formula  space group  functional  magnetic moment per atom [Bohr magnetons per atom]
Eu<sub>2</sub>YCo  Pnma  PBE+U  3.7